Q: What does PBEsol give for polar orthorhombic (Pca21) HfO2 with Mg on 3.12% of the cation sites and compensating vacancies on 1.56% of the O sites ((111) film at -1% biaxial strain, one quasi-random Hf31MgO63 cell, single domain, axis 1 the long one and 3 along the polarization as counted from fluorite) (remark: not checked against measurements)?
A: The stiffness tensor element c$_{11}$ is 398 GPa, the stiffness tensor element c$_{22}$ is 393 GPa, the stiffness tensor element c$_{33}$ is 388 GPa, the stiffness tensor element c$_{23}$ is 134 GPa, the stiffness tensor element c$_{13}$ is 126 GPa and the stiffness tensor element c$_{12}$ is 159 GPa.

Task: estimate the PBEsol result for polar orthorhombic (Pca21) ZrO2 ((111) film at -1% biaxial strain, single domain, axis 1 the long one and 3 along the polarization as counted from fluorite) (remark: not checked against measurements).
Answer: stiffness tensor element c$_{11}$ 393 GPa, stiffness tensor element c$_{22}$ 382 GPa, stiffness tensor element c$_{33}$ 364 GPa, stiffness tensor element c$_{23}$ 130 GPa, stiffness tensor element c$_{13}$ 124 GPa and stiffness tensor element c$_{12}$ 162 GPa

Task: estimate the r2SCAN result for wurtzite GaN with Gd on 25% of the cation sites (stress-free, one quasi-random Ga36Gd12N48 cell, single domain) (remark: not checked against measurements).
Answer: stiffness tensor element c$_{11}$ 251 GPa, stiffness tensor element c$_{12}$ 123 GPa, stiffness tensor element c$_{13}$ 111 GPa, stiffness tensor element c$_{33}$ 253 GPa and stiffness tensor element c$_{44}$ 67 GPa

Q: What does HSE06 give for Mg and Mo co-doped wurtzite GaN (6.25% and 2.08% of cation sites, respectively) (cell and ions relaxed to zero stress, one Ga$_{44}$Mg$_3$MoN$_{48}$ SQS cell, single ferroelectric domain) (remark: not checked against measurements)?
A: The stiffness tensor element c$_{11}$ is 345 GPa, the stiffness tensor element c$_{12}$ is 130 GPa, the stiffness tensor element c$_{13}$ is 96 GPa, the stiffness tensor element c$_{33}$ is 361 GPa and the stiffness tensor element c$_{44}$ is 94 GPa.

Q: What does PBEsol give for wurtzite Al$_{0.67}$Sc$_{0.33}$N with Be on 12.5% of the cation sites and compensating vacancies on 4.17% of the N sites (cell and ions relaxed to zero stress, one Al$_{26}$Sc$_{16}$Be$_6$N$_{46}$ SQS cell, single ferroelectric domain) (remark: not checked against measurements)?
A: The stiffness tensor element c$_{11}$ is 256 GPa, the stiffness tensor element c$_{12}$ is 138 GPa, the stiffness tensor element c$_{13}$ is 119 GPa, the stiffness tensor element c$_{33}$ is 155 GPa and the stiffness tensor element c$_{44}$ is 92 GPa.

Q: What does LDA give for wurtzite Al$_{0.67}$Sc$_{0.33}$N containing 12.5 at.% lanthanum relative to total cations (cell and ions relaxed to zero stress, one Al$_{26}$Sc$_{16}$La$_6$N$_{48}$ SQS cell, single ferroelectric domain) (remark: not checked against measurements)?
A: The stiffness tensor element c$_{11}$ is 231 GPa, the stiffness tensor element c$_{12}$ is 142 GPa, the stiffness tensor element c$_{13}$ is 122 GPa, the stiffness tensor element c$_{33}$ is 193 GPa and the stiffness tensor element c$_{44}$ is 75 GPa.

Q: What does PBEsol give for wurtzite GaN containing 4.17 at.% antimony relative to total cations (cell and ions relaxed to zero stress, one Ga$_{46}$Sb$_2$N$_{48}$ SQS cell, single ferroelectric domain) (remark: not checked against measurements)?
A: The stiffness tensor element c$_{11}$ is 320 GPa, the stiffness tensor element c$_{12}$ is 123 GPa, the stiffness tensor element c$_{13}$ is 94 GPa, the stiffness tensor element c$_{33}$ is 343 GPa and the stiffness tensor element c$_{44}$ is 84 GPa.

Q: What does LDA give for wurtzite AlN containing 33.3 at.% indium relative to total cations ((0001) film, 0% biaxial strain, one Al$_{32}$In$_{16}$N$_{48}$ SQS, single-domain) (remark: not checked against measurements)?
A: The stiffness tensor element c$_{11}$ is 323 GPa, the stiffness tensor element c$_{12}$ is 132 GPa, the stiffness tensor element c$_{13}$ is 107 GPa, the stiffness tensor element c$_{33}$ is 332 GPa and the stiffness tensor element c$_{44}$ is 85 GPa.

Task: estimate the HSE06 result for Fe-doped polar orthorhombic Hf$_{0.5}$Zr$_{0.5}$O$_2$ (Pca2₁) with Fe on 18.8% of cation sites and charge-compensating vacancies on 4.69% of O sites (no applied stress, random alloy modelled by one Hf$_{13}$Zr$_{13}$Fe$_6$O$_{61}$ SQS, single-domain, axis convention: 1 the longest axis, 3 parallel to P on the fluorite-referenced branch) (remark: not checked against measurements; an electronic state is unsure).
Answer: stiffness tensor element c$_{11}$ 303 GPa, stiffness tensor element c$_{22}$ 366 GPa, stiffness tensor element c$_{33}$ 361 GPa, stiffness tensor element c$_{23}$ 120 GPa, stiffness tensor element c$_{13}$ 94 GPa and stiffness tensor element c$_{12}$ 126 GPa

Q: What does r2SCAN+rVV10 give for wurtzite Zn$_{0.67}$Mg$_{0.33}$O:Ti with 2.08% cation-site substitution and 2.08% of cation sites vacant for charge compensation (cell and ions relaxed to zero stress, one Zn$_{30}$Mg$_{16}$TiO$_{48}$ SQS cell, single ferroelectric domain) (remark: not checked against measurements)?
A: The stiffness tensor element c$_{11}$ is 196 GPa, the stiffness tensor element c$_{12}$ is 118 GPa, the stiffness tensor element c$_{13}$ is 101 GPa, the stiffness tensor element c$_{33}$ is 167 GPa and the stiffness tensor element c$_{44}$ is 41 GPa.

Q: What does r2SCAN give for wurtzite Al0.75Sc0.25N with Mg on 2.08% of the cation sites and Si on 2.08% of the cation sites (stress-free, one quasi-random Al34Sc12SiMgN48 cell, single domain) (remark: not checked against measurements)?
A: The stiffness tensor element c$_{11}$ is 328 GPa, the stiffness tensor element c$_{12}$ is 143 GPa, the stiffness tensor element c$_{13}$ is 125 GPa, the stiffness tensor element c$_{33}$ is 254 GPa and the stiffness tensor element c$_{44}$ is 104 GPa.

Task: estimate the r2SCAN+rVV10 result for Pca21-phase ZrO$_2$ doped with 12.5% Gd and 6.25% Ge (cation-site basis) and containing 3.12% compensating O vacancies (O-site basis) (no applied stress, random alloy modelled by one Zr$_{26}$Gd$_4$Ge$_2$O$_{62}$ SQS, single-domain, axis convention: 1 the longest axis, 3 parallel to P on the fluorite-referenced branch) (remark: not checked against measurements; the polar phase is strongly distorted).
Answer: stiffness tensor element c$_{11}$ 297 GPa, stiffness tensor element c$_{22}$ 363 GPa, stiffness tensor element c$_{33}$ 346 GPa, stiffness tensor element c$_{23}$ 118 GPa, stiffness tensor element c$_{13}$ 99 GPa and stiffness tensor element c$_{12}$ 119 GPa

Q: What does r2SCAN+rVV10 give for polar orthorhombic (Pca21) Hf0.5Zr0.5O2 with Sr on 3.12% of the cation sites and compensating vacancies on 1.56% of the O sites ((001) film at -3% biaxial strain, one quasi-random Zr16Hf15SrO63 cell, single domain, axis 1 the long one and 3 along the polarization as counted from fluorite) (remark: not checked against measurements)?
A: The stiffness tensor element c$_{11}$ is 459 GPa, the stiffness tensor element c$_{22}$ is 370 GPa, the stiffness tensor element c$_{33}$ is 411 GPa, the stiffness tensor element c$_{23}$ is 150 GPa, the stiffness tensor element c$_{13}$ is 148 GPa and the stiffness tensor element c$_{12}$ is 210 GPa.

Task: estimate the LDA result for Be-doped polar orthorhombic ZrO$_2$ (Pca2₁) with Be on 3.12% of cation sites and charge-compensating vacancies on 1.56% of O sites ((001) film, -2% biaxial strain, Zr$_{31}$BeO$_{63}$ SQS cell, single domain, axis 1 = long axis, axis 3 ∥ P (fluorite reference)) (remark: not checked against measurements).
Answer: stiffness tensor element c$_{11}$ 422 GPa, stiffness tensor element c$_{22}$ 386 GPa, stiffness tensor element c$_{33}$ 400 GPa, stiffness tensor element c$_{23}$ 146 GPa, stiffness tensor element c$_{13}$ 147 GPa and stiffness tensor element c$_{12}$ 197 GPa

Task: estimate the r2SCAN+rVV10 result for wurtzite ZnO containing 66.7 at.% magnesium relative to total cations ((0001) film, -3% biaxial strain, one Mg$_{32}$Zn$_{16}$O$_{48}$ SQS, single-domain) (remark: not checked against measurements).
Answer: stiffness tensor element c$_{11}$ 220 GPa, stiffness tensor element c$_{12}$ 129 GPa, stiffness tensor element c$_{13}$ 107 GPa, stiffness tensor element c$_{33}$ 240 GPa and stiffness tensor element c$_{44}$ 39 GPa

Task: estimate the LDA result for Mn-doped polar orthorhombic Hf$_{0.5}$Zr$_{0.5}$O$_2$ (Pca2₁) with Mn on 9.38% of cation sites and charge-compensating vacancies on 4.69% of O sites (no applied stress, random alloy modelled by one Zr$_{15}$Hf$_{14}$Mn$_3$O$_{61}$ SQS, single-domain, axis convention: 1 the longest axis, 3 parallel to P on the fluorite-referenced branch) (remark: not checked against measurements; the gap is narrow, which makes responses unsure).
Answer: stiffness tensor element c$_{11}$ 336 GPa, stiffness tensor element c$_{22}$ 363 GPa, stiffness tensor element c$_{33}$ 357 GPa, stiffness tensor element c$_{23}$ 128 GPa, stiffness tensor element c$_{13}$ 122 GPa and stiffness tensor element c$_{12}$ 151 GPa